{"compound": "HZO (HfZrO4)", "space_group": "Pc", "system": "defect pair of an Al substitutional on Zr and a Sr substitutional on Hf, alloy in an ordered configuration", "method": "DFT (r2SCAN)", "remark": "the host may rearrange around Al_Zr–Sr_Hf(-1)", "binding energy (positive if they attract) (Al_Zr(-1) + Sr_Hf(0) → Al_Zr–Sr_Hf(-1)) [eV]": 1.19}
{"compound": "monoclinic HfO2", "space_group": "P21/c", "system": "La on Hf's site next to Zr on Hf's site", "method": "hybrid DFT (HSE06)", "binding energy (positive if they attract) (Fermi level at mid-gap) [eV]": 0.02, "binding energy (positive if they attract) (Fermi level at the conduction band's bottom) [eV]": -0.09, "binding energy (positive if they attract) (between neutral defects) [eV]": 0.02}
{"compound": "monoclinic ZrO2", "space_group": "P21/c", "system": "vacancy of O next to a vacancy of Zr", "method": "hybrid DFT (HSE06)", "remark": "the host may rearrange around v_O–v_Zr(0); the host may rearrange around v_Zr(-2); v_Zr can rearrange into a lower defect", "binding energy (positive if they attract) (v_O(+2) + v_Zr(-2) → v_O–v_Zr(0)) [eV]": 2.36}
{"compound": "α-quartz SiO2", "space_group": "P3221", "system": "C on Si's site next to interstitial Li", "method": "PBE0", "remark": "C_Si–Li_i can rearrange into a lower defect", "binding energy (positive if they attract) (C_Si(0) + Li_i(+1) → C_Si–Li_i(+1)) [eV]": 0.16}
{"compound": "4H-silicon carbide", "space_group": "P63mc", "system": "defect pair of a Mg substitutional on Si and a Mg substitutional on Si", "method": "hybrid DFT (HSE06)", "remark": "Mg_Si–Mg_Si can rearrange into a lower defect", "binding energy (positive if they attract) (Fermi level at the valence band's top) [eV]": -0.24, "binding energy (positive if they attract) (Fermi level at mid-gap) [eV]": -0.90, "binding energy (positive if they attract) (between neutral defects) [eV]": 0.14}